DFT results

The Al(C)-O(C) associate in diamond (C) (defect charge -1, Cs point symmetry) was studied in PBEsol at r2SCAN's lattice, where its average O–C bond length over 2 bonds to the defect O equals 1.399 Å.